Simulation summary

[r²SCAN+rVV10] α-cristobalite SiO2(101) with 4.9 OCH3 per nm², etch step (*O)3Si(OCH3) + HF(g) + HF(g) → (*O)2SiF(OCH3) + *OH + HF(g) (HF breaking the Si-O back bond, with a second HF as the proton's relay), 1.63 nm² cell: transition-state imaginary frequency ν‡ (lower limit) = 303 cm^-1